Relaxed structures from a DFT study of the reaction NH* → N* + H* (decomposition of an adsorbed fragment; the group's H moves to a surface Ge atom that is bonded to its site) bridging neighbouring atoms of two dimers in one row (Si and Si) on otherwise clean Si0.5Ge0.5(001)-2×1, strained to the lattice of Si (−2.0%)

They can include metastable forms and reference structures, such as a clean host or a free molecule. Learned potentials proposed many of the starting structures, and made any amorphous part.

A slab (Ge56H33NSi56), relaxed in r2SCAN+rVV10 with the first 64 atoms held:
146
Lattice="15.3748 0 0 0 15.3748 0 0 0 22.5" pbc="T T F"
H 1.922 0.803 6.033
H 5.766 0.766 6
H 9.609 0.803 6.033
H 13.453 0.766 6
H 1.922 3.04 6.033
H 9.609 3.04 6.033
H 5.766 3.078 6
H 13.453 3.078 6
H 1.922 4.647 6.033
H 5.766 4.647 6.033
H 9.609 4.61 6
H 13.453 4.61 6
H 1.922 6.884 6.033
H 5.766 6.884 6.033
H 9.609 6.921 6
H 13.453 6.921 6
H 1.922 8.453 6
H 5.766 8.453 6
H 9.609 8.453 6
H 13.453 8.491 6.033
H 13.453 10.728 6.033
H 1.922 10.765 6
H 5.766 10.765 6
H 9.609 10.765 6
H 1.922 12.335 6.033
H 5.766 12.335 6.033
H 9.609 12.297 6
H 13.453 12.335 6.033
H 1.922 14.571 6.033
H 5.766 14.571 6.033
H 9.609 14.609 6
H 13.453 14.571 6.033
Si 1.922 1.922 7.018
Ge 5.766 1.922 7.018
Si 9.609 1.922 7.018
Ge 13.453 1.922 7.018
Si 1.922 5.766 7.018
Si 5.766 5.766 7.018
Ge 9.609 5.766 7.018
Ge 13.453 5.766 7.018
Ge 1.922 9.609 7.018
Ge 5.766 9.609 7.018
Ge 9.609 9.609 7.018
Si 13.453 9.609 7.018
Si 1.922 13.453 7.018
Si 5.766 13.453 7.018
Ge 9.609 13.453 7.018
Si 13.453 13.453 7.018
Si 0 1.922 8.424
Ge 3.844 1.922 8.424
Si 7.687 1.922 8.424
Ge 11.531 1.922 8.424
Ge 0 5.766 8.424
Si 3.844 5.766 8.424
Ge 7.687 5.766 8.424
Ge 11.531 5.766 8.424
Ge 0 9.609 8.424
Si 3.844 9.609 8.424
Si 7.687 9.609 8.424
Si 11.531 9.609 8.424
Ge 0 13.453 8.424
Ge 3.844 13.453 8.424
Si 7.687 13.453 8.424
Si 11.531 13.453 8.424
Si 7.677 0.001 9.788
Si 15.337 0.03 9.809
Ge 7.67 3.814 9.833
Ge 15.32 3.817 9.844
Si 3.884 3.863 9.783
Si 11.592 3.85 9.837
Ge 3.8 7.68 9.809
Ge 7.667 7.713 9.843
Si 15.324 7.688 9.827
Ge 3.889 11.501 9.841
Si 7.704 11.527 9.771
Si 11.564 11.533 9.779
Si 15.366 11.531 9.817
Ge 11.571 15.35 9.849
Ge 11.519 7.724 9.859
Ge 3.85 15.37 9.875
Si 1.865 0.019 11.148
Si 9.584 0.015 11.126
Ge 1.97 3.808 11.14
Si 1.849 7.706 11.145
Si 1.911 11.506 11.116
Si 9.627 11.56 11.081
Ge 9.649 3.835 11.183
Si 9.576 7.788 11.213
Si 13.489 0.018 11.288
Ge 5.739 3.795 11.304
Si 13.436 3.849 11.316
Ge 5.72 7.654 11.296
Ge 13.458 7.726 11.337
Ge 5.853 11.494 11.307
Ge 13.469 11.542 11.282
Ge 5.807 15.33 11.326
Si 9.624 13.468 12.411
Si 1.936 1.889 12.516
Si 9.615 1.881 12.532
Ge 1.908 5.776 12.54
Si 1.889 9.622 12.464
Si 9.604 9.73 12.522
Ge 1.93 13.438 12.497
Ge 9.685 5.837 12.559
Si 13.461 1.93 12.676
Si 13.524 13.498 12.686
Ge 5.731 1.882 12.821
Ge 5.724 5.723 12.778
Ge 13.461 5.758 12.806
Ge 5.739 9.544 12.782
Si 13.438 9.651 12.777
Ge 5.83 13.397 12.84
Ge 11.496 13.357 13.934
Ge 0.059 1.876 14.03
Si 7.789 9.375 14.014
Si 0.082 9.554 13.999
Si 3.668 9.67 14.016
Si 7.931 13.565 14.022
Ge 7.8 1.692 14.133
Si 3.692 1.973 14.08
Ge 11.509 2.076 14.067
Si 0.081 5.919 14.128
Ge 11.402 9.634 14.094
Si 3.767 13.253 14.09
Si 0.064 13.577 14.069
Ge 3.755 5.609 14.223
Ge 7.723 5.623 14.182
Ge 11.461 5.801 14.223
Si 0.958 3.904 14.848
Si 2.791 7.673 14.812
Si 0.948 11.564 14.781
Ge 10.576 0.009 14.858
Si 8.893 7.503 14.865
Ge 2.862 15.285 14.887
Ge 8.86 3.673 14.971
Si 8.895 11.735 15.066
N 7.751 10.489 15.387
Si 0.57 7.773 15.518
H 6.812 10.786 15.639
Si 8.298 15.259 15.647
Ge 0.481 0.005 15.687
Si 11.133 3.865 15.654
Ge 3.227 11.455 15.653
Ge 11.183 11.59 15.671
Ge 3.216 3.718 15.757
Ge 11.105 7.754 15.766

A slab (Ge56H33NSi56), relaxed in r2SCAN+rVV10 with the first 64 atoms held:
146
Lattice="15.3748 0 0 0 15.3748 0 0 0 22.5" pbc="T T F"
H 1.922 0.803 6.033
H 5.766 0.766 6
H 9.609 0.803 6.033
H 13.453 0.766 6
H 1.922 3.04 6.033
H 9.609 3.04 6.033
H 5.766 3.078 6
H 13.453 3.078 6
H 1.922 4.647 6.033
H 5.766 4.647 6.033
H 9.609 4.61 6
H 13.453 4.61 6
H 1.922 6.884 6.033
H 5.766 6.884 6.033
H 9.609 6.921 6
H 13.453 6.921 6
H 1.922 8.453 6
H 5.766 8.453 6
H 9.609 8.453 6
H 13.453 8.491 6.033
H 13.453 10.728 6.033
H 1.922 10.765 6
H 5.766 10.765 6
H 9.609 10.765 6
H 1.922 12.335 6.033
H 5.766 12.335 6.033
H 9.609 12.297 6
H 13.453 12.335 6.033
H 1.922 14.571 6.033
H 5.766 14.571 6.033
H 9.609 14.609 6
H 13.453 14.571 6.033
Si 1.922 1.922 7.018
Ge 5.766 1.922 7.018
Si 9.609 1.922 7.018
Ge 13.453 1.922 7.018
Si 1.922 5.766 7.018
Si 5.766 5.766 7.018
Ge 9.609 5.766 7.018
Ge 13.453 5.766 7.018
Ge 1.922 9.609 7.018
Ge 5.766 9.609 7.018
Ge 9.609 9.609 7.018
Si 13.453 9.609 7.018
Si 1.922 13.453 7.018
Si 5.766 13.453 7.018
Ge 9.609 13.453 7.018
Si 13.453 13.453 7.018
Si 0 1.922 8.424
Ge 3.844 1.922 8.424
Si 7.687 1.922 8.424
Ge 11.531 1.922 8.424
Ge 0 5.766 8.424
Si 3.844 5.766 8.424
Ge 7.687 5.766 8.424
Ge 11.531 5.766 8.424
Ge 0 9.609 8.424
Si 3.844 9.609 8.424
Si 7.687 9.609 8.424
Si 11.531 9.609 8.424
Ge 0 13.453 8.424
Ge 3.844 13.453 8.424
Si 7.687 13.453 8.424
Si 11.531 13.453 8.424
Si 7.705 -0.001 9.776
Si 15.36 0.029 9.801
Ge 7.618 3.821 9.841
Ge 15.285 3.815 9.837
Si 3.842 3.864 9.785
Si 11.551 3.85 9.838
Ge 3.867 7.684 9.813
Si 15.366 7.692 9.827
Ge 3.834 11.499 9.839
Si 7.673 11.529 9.777
Si 11.541 11.532 9.768
Si 15.335 11.532 9.821
Ge 7.715 7.711 9.856
Ge 11.567 7.719 9.863
Ge 11.6 15.345 9.852
Ge 3.883 15.37 9.867
Si 1.899 0.032 11.121
Si 9.607 0.007 11.119
Ge 1.918 3.812 11.143
Si 1.91 7.725 11.124
Si 1.862 11.512 11.14
Si 9.606 11.559 11.068
Ge 9.596 3.84 11.185
Si 9.641 7.776 11.23
Si 13.532 0.003 11.292
Ge 5.677 3.804 11.32
Si 13.395 3.826 11.303
Ge 5.786 7.666 11.331
Ge 5.789 11.482 11.294
Ge 13.426 11.546 11.278
Ge 5.85 15.34 11.31
Ge 13.51 7.732 11.35
Si 9.703 13.464 12.414
Si 1.937 1.884 12.512
Si 9.608 1.876 12.503
Ge 1.915 5.801 12.507
Si 1.87 9.614 12.481
Si 9.598 9.73 12.505
Ge 1.927 13.474 12.484
Ge 9.649 5.824 12.621
Si 13.451 1.917 12.671
Si 13.5 13.488 12.703
Ge 5.729 1.871 12.816
Ge 5.758 5.725 12.812
Ge 13.507 5.733 12.781
Ge 5.714 9.577 12.824
Si 13.418 9.662 12.786
Ge 5.789 13.394 12.803
Ge 11.473 1.863 14.012
Ge 0.054 2.036 14.024
Si 7.786 9.392 13.997
Si 3.642 9.483 14.049
Si 0.06 9.71 14.019
Si 0.063 13.282 14.034
Si 7.915 13.304 13.956
Ge 11.496 13.516 14.007
Si 3.69 1.757 14.078
Ge 7.811 1.868 14.113
Si 0.12 5.635 14.118
Ge 11.38 9.715 14.106
Si 3.747 13.593 14.094
Ge 3.74 5.927 14.17
Ge 11.556 5.924 14.249
Ge 7.707 5.439 14.271
Si 10.587 3.877 14.843
Si 8.775 7.423 14.76
Si 0.943 7.696 14.802
Ge 2.81 11.551 14.849
Si 8.861 15.244 14.791
Ge 2.819 3.818 14.908
Ge 0.921 15.313 14.902
Si 9.094 11.661 15.156
N 8.008 10.362 15.471
Si 0.512 11.497 15.526
Si 0.524 3.83 15.601
Si 3.143 7.775 15.614
Ge 10.961 7.833 15.745
Ge 11.391 11.694 15.723
Ge 3.302 15.364 15.726
Ge 11.103 15.372 15.664
Ge 8.36 3.622 15.817
H 8.18 9.808 16.306

A slab (Ge56H33NSi56), relaxed in r2SCAN+rVV10 with the first 64 atoms held:
146
Lattice="15.3748 0 0 0 15.3748 0 0 0 22.5" pbc="T T F"
H 1.922 0.803 6.033
H 5.766 0.766 6
H 9.609 0.803 6.033
H 13.453 0.766 6
H 1.922 3.04 6.033
H 9.609 3.04 6.033
H 5.766 3.078 6
H 13.453 3.078 6
H 1.922 4.647 6.033
H 5.766 4.647 6.033
H 9.609 4.61 6
H 13.453 4.61 6
H 1.922 6.884 6.033
H 5.766 6.884 6.033
H 9.609 6.921 6
H 13.453 6.921 6
H 1.922 8.453 6
H 5.766 8.453 6
H 9.609 8.453 6
H 13.453 8.491 6.033
H 13.453 10.728 6.033
H 1.922 10.765 6
H 5.766 10.765 6
H 9.609 10.765 6
H 1.922 12.335 6.033
H 5.766 12.335 6.033
H 9.609 12.297 6
H 13.453 12.335 6.033
H 1.922 14.571 6.033
H 5.766 14.571 6.033
H 9.609 14.609 6
H 13.453 14.571 6.033
Si 1.922 1.922 7.018
Ge 5.766 1.922 7.018
Si 9.609 1.922 7.018
Ge 13.453 1.922 7.018
Si 1.922 5.766 7.018
Si 5.766 5.766 7.018
Ge 9.609 5.766 7.018
Ge 13.453 5.766 7.018
Ge 1.922 9.609 7.018
Ge 5.766 9.609 7.018
Ge 9.609 9.609 7.018
Si 13.453 9.609 7.018
Si 1.922 13.453 7.018
Si 5.766 13.453 7.018
Ge 9.609 13.453 7.018
Si 13.453 13.453 7.018
Si 0 1.922 8.424
Ge 3.844 1.922 8.424
Si 7.687 1.922 8.424
Ge 11.531 1.922 8.424
Ge 0 5.766 8.424
Si 3.844 5.766 8.424
Ge 7.687 5.766 8.424
Ge 11.531 5.766 8.424
Ge 0 9.609 8.424
Si 3.844 9.609 8.424
Si 7.687 9.609 8.424
Si 11.531 9.609 8.424
Ge 0 13.453 8.424
Ge 3.844 13.453 8.424
Si 7.687 13.453 8.424
Si 11.531 13.453 8.424
Si 15.354 0.029 9.805
Ge 7.632 3.817 9.835
Si 11.546 3.844 9.827
Ge 15.288 3.819 9.842
Si 3.851 3.872 9.795
Ge 3.871 7.682 9.806
Si 15.351 7.692 9.821
Si 7.688 11.534 9.777
Si 11.53 11.535 9.764
Si 15.332 11.531 9.825
Si 7.71 15.373 9.78
Ge 7.726 7.709 9.851
Ge 11.554 7.715 9.859
Ge 3.848 11.5 9.851
Ge 11.585 15.343 9.858
Ge 3.891 15.372 9.869
Si 1.903 0.037 11.115
Si 1.903 7.735 11.098
Si 1.862 11.522 11.146
Si 9.611 11.547 11.086
Si 9.599 15.35 11.145
Ge 1.919 3.823 11.162
Ge 9.607 3.821 11.183
Si 9.64 7.755 11.241
Ge 5.696 3.806 11.315
Si 13.386 3.812 11.288
Ge 5.79 7.669 11.312
Ge 13.496 7.73 11.34
Ge 5.813 11.505 11.296
Ge 13.414 11.548 11.267
Ge 5.855 15.341 11.317
Si 13.521 15.368 11.292
Si 1.939 1.885 12.517
Si 9.602 1.864 12.508
Ge 1.914 5.847 12.519
Si 1.871 9.602 12.472
Si 9.582 9.705 12.502
Si 9.679 13.438 12.458
Ge 1.924 13.484 12.497
Ge 9.635 5.794 12.612
Si 13.429 1.909 12.665
Si 13.465 13.48 12.706
Ge 5.748 1.881 12.817
Ge 5.831 5.732 12.793
Ge 13.45 5.719 12.751
Ge 5.8 9.579 12.787
Si 13.365 9.663 12.764
Ge 5.826 13.41 12.827
Ge 11.465 1.86 14.023
Ge 0.041 1.993 14.006
Si 3.714 9.588 13.964
Si 0.015 9.707 13.969
Si 0.036 13.272 14.025
Si 7.919 13.398 14.036
Ge 11.479 13.497 14.034
Si 3.705 1.74 14.074
Ge 7.81 1.953 14.136
Si 0.057 5.589 14.082
Ge 3.8 5.827 14.124
Si 7.814 9.477 14.063
Ge 11.357 9.734 14.112
Si 3.767 13.613 14.092
Ge 11.526 5.929 14.245
Ge 7.761 5.518 14.281
Si 10.576 3.878 14.837
Si 8.782 7.523 14.819
Si 0.721 7.668 14.797
Ge 2.797 11.588 14.839
Si 8.851 15.34 14.794
Ge 2.793 3.776 14.898
Ge 0.912 15.284 14.911
Si 3.048 7.768 15.271
Si 9 11.668 15.27
N 7.944 10.425 15.448
Si 0.497 11.473 15.498
Si 0.502 3.802 15.568
Ge 11.096 0.001 15.67
Ge 11.353 11.684 15.733
Ge 3.297 15.362 15.732
Ge 8.356 3.69 15.837
Ge 10.993 7.845 15.751
H 3.39 7.844 16.718

A slab (Ge56H33NSi56), relaxed in r2SCAN+rVV10 with the first 64 atoms held:
146
Lattice="15.3748 0 0 0 15.3748 0 0 0 22.5" pbc="T T F"
H 1.922 0.803 6.033
H 5.766 0.766 6
H 9.609 0.803 6.033
H 13.453 0.766 6
H 1.922 3.04 6.033
H 9.609 3.04 6.033
H 5.766 3.078 6
H 13.453 3.078 6
H 1.922 4.647 6.033
H 5.766 4.647 6.033
H 9.609 4.61 6
H 13.453 4.61 6
H 1.922 6.884 6.033
H 5.766 6.884 6.033
H 9.609 6.921 6
H 13.453 6.921 6
H 1.922 8.453 6
H 5.766 8.453 6
H 9.609 8.453 6
H 13.453 8.491 6.033
H 13.453 10.728 6.033
H 1.922 10.765 6
H 5.766 10.765 6
H 9.609 10.765 6
H 1.922 12.335 6.033
H 5.766 12.335 6.033
H 9.609 12.297 6
H 13.453 12.335 6.033
H 1.922 14.571 6.033
H 5.766 14.571 6.033
H 9.609 14.609 6
H 13.453 14.571 6.033
Si 1.922 1.922 7.018
Ge 5.766 1.922 7.018
Si 9.609 1.922 7.018
Ge 13.453 1.922 7.018
Si 1.922 5.766 7.018
Si 5.766 5.766 7.018
Ge 9.609 5.766 7.018
Ge 13.453 5.766 7.018
Ge 1.922 9.609 7.018
Ge 5.766 9.609 7.018
Ge 9.609 9.609 7.018
Si 13.453 9.609 7.018
Si 1.922 13.453 7.018
Si 5.766 13.453 7.018
Ge 9.609 13.453 7.018
Si 13.453 13.453 7.018
Si 0 1.922 8.424
Ge 3.844 1.922 8.424
Si 7.687 1.922 8.424
Ge 11.531 1.922 8.424
Ge 0 5.766 8.424
Si 3.844 5.766 8.424
Ge 7.687 5.766 8.424
Ge 11.531 5.766 8.424
Ge 0 9.609 8.424
Si 3.844 9.609 8.424
Si 7.687 9.609 8.424
Si 11.531 9.609 8.424
Ge 0 13.453 8.424
Ge 3.844 13.453 8.424
Si 7.687 13.453 8.424
Si 11.531 13.453 8.424
Si 7.702 0 9.774
Si 15.348 0.028 9.802
Ge 7.622 3.82 9.841
Si 11.547 3.848 9.837
Ge 15.28 3.815 9.838
Si 3.844 3.864 9.796
Ge 3.865 7.687 9.817
Si 15.363 7.693 9.831
Ge 3.878 11.499 9.834
Si 7.689 11.531 9.78
Si 11.534 11.535 9.762
Si 15.34 11.532 9.815
Ge 11.566 15.349 9.85
Ge 7.72 7.708 9.853
Ge 11.548 7.713 9.856
Ge 3.873 15.367 9.878
Si 1.877 0.013 11.141
Si 1.905 7.718 11.14
Si 1.89 11.497 11.1
Si 9.617 11.548 11.085
Si 9.587 15.356 11.144
Ge 1.907 3.8 11.153
Ge 9.6 3.83 11.186
Si 9.637 7.754 11.238
Si 13.504 0.025 11.268
Ge 5.685 3.819 11.328
Si 13.392 3.834 11.304
Ge 5.79 7.669 11.321
Ge 13.494 7.72 11.328
Ge 5.821 11.49 11.314
Ge 13.428 11.547 11.259
Ge 5.852 15.347 11.31
Si 1.93 1.869 12.538
Si 9.595 1.868 12.506
Ge 1.92 5.79 12.527
Si 1.936 9.636 12.479
Si 9.582 9.704 12.497
Ge 2.021 13.419 12.47
Si 9.686 13.442 12.452
Ge 9.635 5.801 12.623
Si 13.424 1.924 12.67
Si 13.344 9.654 12.743
Si 13.427 13.507 12.652
Ge 5.75 1.884 12.814
Ge 5.8 5.742 12.821
Ge 13.479 5.741 12.783
Ge 5.773 9.562 12.816
Ge 5.846 13.422 12.814
Si -0.001 9.59 13.938
Si 0.017 13.473 13.933
Ge 11.456 1.874 14.019
Ge 0.018 2.078 14.045
Si 3.698 9.527 14.03
Si 7.932 13.4 14.031
Ge 11.478 13.517 14.035
Si 3.708 1.774 14.076
Ge 7.809 1.955 14.14
Si 0.098 5.651 14.121
Si 7.811 9.476 14.056
Ge 11.352 9.731 14.112
Si 3.798 13.571 14.081
Ge 3.772 5.924 14.17
Ge 7.748 5.52 14.289
Ge 11.535 5.943 14.252
Si 10.576 3.895 14.836
Si 8.781 7.522 14.818
Si 1.022 7.668 14.796
Si 0.892 11.537 14.772
Si 8.854 15.345 14.795
Ge 1.019 0.036 14.904
Ge 2.834 3.829 14.913
Ge 3.273 11.545 15.227
Si 9.012 11.664 15.257
N 7.958 10.421 15.444
Si 0.534 3.86 15.601
Si 3.204 7.801 15.579
Ge 11.102 0.02 15.672
Ge 11.368 11.689 15.72
Ge 3.379 15.355 15.708
Ge 8.36 3.692 15.837
Ge 10.989 7.849 15.758
H 3.522 11.497 16.738
